Simulation summary

glassy In<sub>2</sub>O<sub>3</sub>, In atom (bonded to 6 O at 2.13 to 2.29 Å), quenched sample no. 2, free of defects
functional: DFT-r2SCAN
remark: such values missed their lab check, which had only other elements; a learned potential made the glass
¹¹⁵In nuclear quadrupole coupling constant (C_Q): -200 MHz
quadrupolar asymmetry: 0.39

a-InGaO (In:Ga = 3:1), In atom (bonded to 5 O at 2.10 to 2.17 Å), quenched sample no. 4, free of defects
functional: DFT-r2SCAN
remark: such values missed their lab check, which had only other elements; a learned potential made the glass
¹¹⁵In nuclear quadrupole coupling constant (C_Q): 185 MHz
quadrupolar asymmetry: 0.37

amorphous InGaZnO4, In atom (bonded to 6 O at 2.09 to 2.25 Å), defect-free, quenched sample 3
functional: HSE06 on r²SCAN geometries
remark: such values missed their lab check, which had only other elements; a learned potential made the glass
¹¹⁵In nuclear quadrupole coupling constant (C_Q): 231 MHz

amorphous In-Zn oxide (In:Zn = 1:5), In atom (bonded to 5 O; 3.33 Å from the defect) at an O vacancy holding one H (charge +1; as H on metal; the missing O was bonded to 4 Zn; nearest metals Zn at 1.8 Å, Zn at 1.8 Å, Zn at 2.4 Å, Zn at 2.9 Å and Zn at 3.1 Å)
functional: LAK on r²SCAN geometries
remark: such values missed their lab check, which had only other elements; a learned potential made the glass
¹¹⁵In nuclear quadrupole coupling constant (C_Q): 91 MHz

a-InZnO (In:Zn = 1:2), In atom (bonded to 5 O; 2.62 Å from the defect) at an O vacancy (charge +2; the missing O was bonded to 3 In and 2 Zn; nearest metals Zn at 2.2 Å, In at 2.4 Å, In at 2.4 Å, Zn at 2.4 Å and In at 2.6 Å)
functional: HSE06 on r²SCAN geometries
remark: such values missed their lab check, which had only other elements; a learned potential made the glass
¹¹⁵In nuclear quadrupole coupling constant (C_Q): 227 MHz

amorphous In-Ga-Zn-O (In:Ga:Zn = 5:1:3), In atom (with a share of the trapped electrons; neighbours O at 2.17, 2.23, 2.24 and 2.25 Å; nearest metal Zn at 2.64 Å; 3.34 Å from the defect) at interstitial H (charge -1; as a hydroxyl; nearest metals Zn at 2.4 Å, Zn at 2.5 Å, In at 2.5 Å, In at 2.9 Å and In at 3.3 Å)
functional: LAK on r²SCAN geometries
remark: such values missed their lab check, which had only other elements; a learned potential made the glass; it may ionize in a larger cell; metals trap two of the electrons, and in HSE06 such forms are almost never as stable as charge +1; includes a lasting rearrangement of the glass
¹¹⁵In nuclear quadrupole coupling constant (C_Q): 152 MHz
quadrupolar asymmetry: 0.65

amorphous In-Zn oxide (In:Zn = 1:1), In atom (bonded to 5 O; 2.75 Å from the defect) at an O vacancy holding two H (charge +2; as one H on metal and a hydroxyl; the missing O was bonded to 3 In and 1 Zn; nearest metals Zn at 1.9 Å, In at 2.2 Å, In at 2.2 Å, In at 2.7 Å and Zn at 3.3 Å)
functional: LAK on r²SCAN geometries
remark: such values missed their lab check, which had only other elements; a learned potential made the glass; the structure isn't a minimum in HSE06
¹¹⁵In nuclear quadrupole coupling constant (C_Q): 290 MHz

amorphous In-Ga-Zn-O (In:Ga:Zn = 4:2:3), In atom (bonded to 5 O at 2.08 to 2.29 Å), quenched sample no. 3, free of defects
functional: LAK on r²SCAN geometries
remark: such values missed their lab check, which had only other elements; a learned potential made the glass
¹¹⁵In nuclear quadrupole coupling constant (C_Q): -100 MHz

amorphous In-Ga-Zn-O (In:Ga:Zn = 10:1:1), In atom (bonded to 5 O at 2.07 to 2.24 Å), quenched sample no. 2, free of defects
functional: HSE06 on r²SCAN geometries
remark: such values missed their lab check, which had only other elements; a learned potential made the glass
¹¹⁵In nuclear quadrupole coupling constant (C_Q): -285 MHz

amorphous In-Ga-Zn-O (In:Ga:Zn = 1:2:1), In atom (bonded to 6 O; 3.46 Å from the defect) at an O vacancy holding one H (charge +1; as H on metal; the missing O was bonded to 1 Ga and 3 Zn; nearest metals Zn at 1.7 Å, Zn at 1.9 Å, Zn at 2.1 Å, Ga at 2.7 Å and In at 3.5 Å)
functional: DFT-r2SCAN
remark: such values missed their lab check, which had only other elements; a learned potential made the glass
¹¹⁵In nuclear quadrupole coupling constant (C_Q): 126 MHz
quadrupolar asymmetry: 0.74

amorphous In-Ga-Zn-O (In:Ga:Zn = 3:1:1), In atom (bonded to 5 O; 3.47 Å from the defect) at an O vacancy (charge +2; the missing O was bonded to 2 In and 2 Zn; nearest metals Zn at 2.2 Å, In at 2.4 Å, In at 2.5 Å, Zn at 2.7 Å and Ga at 3.4 Å)
functional: DFT-r2SCAN
remark: such values missed their lab check, which had only other elements; a learned potential made the glass
¹¹⁵In nuclear quadrupole coupling constant (C_Q): 208 MHz
quadrupolar asymmetry: 0.60

amorphous In-Ga-Zn-O (In:Ga:Zn = 1:1:4), In atom (bonded to 6 O at 2.11 to 2.42 Å), quenched sample no. 1, free of defects
functional: DFT-r2SCAN
remark: such values missed their lab check, which had only other elements; a learned potential made the glass; the sign means little, as η is near 1
¹¹⁵In nuclear quadrupole coupling constant (C_Q): -230 MHz
quadrupolar asymmetry: 0.92

amorphous In-Ga-Zn-O (In:Ga:Zn = 3:1:2), In atom (bonded to 6 O; to 5 O without the defect; 3.35 Å from the defect) at an O vacancy (charge +2; the missing O was bonded to 2 In and 1 Zn; nearest metals Zn at 2.0 Å, In at 2.3 Å, In at 2.6 Å, Ga at 3.2 Å and Zn at 3.3 Å)
functional: DFT-r2SCAN
remark: such values missed their lab check, which had only other elements; a learned potential made the glass
¹¹⁵In nuclear quadrupole coupling constant (C_Q): 296 MHz
quadrupolar asymmetry: 0.69

amorphous In-Ga-Zn-O (In:Ga:Zn = 4:1:1), In atom (neighbours O at 2.11, 2.15, 2.17, 2.21 and 2.27 Å; nearest metal Ga at 3.29 Å; 2.17 Å from the defect) at an O vacancy (charge +2; the missing O was bonded to 3 In and 1 Ga; nearest metals In at 2.2 Å, Ga at 2.2 Å, In at 2.4 Å, In at 2.7 Å and Zn at 3.0 Å)
functional: DFT-r2SCAN
remark: such values missed their lab check, which had only other elements; a learned potential made the glass; includes a lasting rearrangement of the glass
¹¹⁵In nuclear quadrupole coupling constant (C_Q): -129 MHz
quadrupolar asymmetry: 0.32

amorphous In-Ga-Zn oxide (In:Ga:Zn = 2:1:3), In atom (bonded to 6 O; 3.44 Å from the defect) at interstitial H (charge -1; as a hydroxyl; nearest metals Zn at 2.4 Å, Zn at 2.6 Å, In at 2.7 Å, In at 2.7 Å and Zn at 2.8 Å)
functional: LAK on r²SCAN geometries
remark: such values missed their lab check, which had only other elements; a learned potential made the glass; it may ionize in a larger cell; metals trap two of the electrons, and in HSE06 such forms are almost never as stable as charge +1; includes a lasting rearrangement of the glass
¹¹⁵In nuclear quadrupole coupling constant (C_Q): 135 MHz

amorphous In-Ga-Zn-O (In:Ga:Zn = 2:1:1), In atom (bonded to 6 O; 3.60 Å from the defect) at interstitial H (charge -1; as a hydroxyl; nearest metals Zn at 2.4 Å, Ga at 2.9 Å, In at 2.9 Å, In at 2.9 Å and In at 3.0 Å)
functional: HSE06 on r²SCAN geometries
remark: such values missed their lab check, which had only other elements; a learned potential made the glass; it may ionize in a larger cell; metals trap two of the electrons, and in HSE06 such forms are almost never as stable as charge +1
¹¹⁵In nuclear quadrupole coupling constant (C_Q): 238 MHz

a-InGaO (In:Ga = 1:1), In atom (bonded to 6 O; 3.73 Å from the defect) at an O vacancy holding two H (charge 0; as two H on metals; the missing O was bonded to 2 In and 1 Ga; nearest metals Ga at 1.9 Å, In at 2.1 Å, In at 2.2 Å, Ga at 3.6 Å and In at 3.7 Å)
functional: HSE06 on r²SCAN geometries
remark: such values missed their lab check, which had only other elements; a learned potential made the glass
¹¹⁵In nuclear quadrupole coupling constant (C_Q): -170 MHz

amorphous In-Ga-Zn-O (In:Ga:Zn = 1:1:2), In atom (bonded to 5 O; 2.65 Å from the defect) at interstitial H (charge +1; as a hydroxyl; nearest metals In at 2.5 Å, In at 2.6 Å, Zn at 2.7 Å, In at 2.8 Å and Zn at 2.8 Å)
functional: HSE06 on r²SCAN geometries
remark: such values missed their lab check, which had only other elements; a learned potential made the glass
¹¹⁵In nuclear quadrupole coupling constant (C_Q): -357 MHz

amorphous In-Ga-Zn oxide (In:Ga:Zn = 2:2:1), In atom (bonded to 6 O at 2.11 to 2.35 Å), defect-free, quenched sample 3
functional: LAK on r²SCAN geometries
remark: such values missed their lab check, which had only other elements; a learned potential made the glass
¹¹⁵In nuclear quadrupole coupling constant (C_Q): 175 MHz

a-InZnO (In:Zn = 2:1), In atom (bonded to 6 O at 2.06 to 2.51 Å), quenched sample no. 1, free of defects
functional: LAK on r²SCAN geometries
remark: such values missed their lab check, which had only other elements; a learned potential made the glass; the sign means little, as η is near 1
¹¹⁵In nuclear quadrupole coupling constant (C_Q): 191 MHz

amorphous In-Ga-Zn oxide (In:Ga:Zn = 5:1:6), In atom (bonded to 6 O; 2.66 Å from the defect) at an O vacancy holding one H (charge -1; as H on metal; the missing O was bonded to 2 In and 2 Zn; nearest metals Zn at 1.8 Å, In at 2.0 Å, Zn at 2.3 Å, In at 2.7 Å and In at 3.7 Å)
functional: HSE06 on r²SCAN geometries
remark: such values missed their lab check, which had only other elements; a learned potential made the glass; it may ionize in a larger cell; metals trap two of the electrons, and in HSE06 such forms are almost never as stable as charge +1
¹¹⁵In nuclear quadrupole coupling constant (C_Q): 237 MHz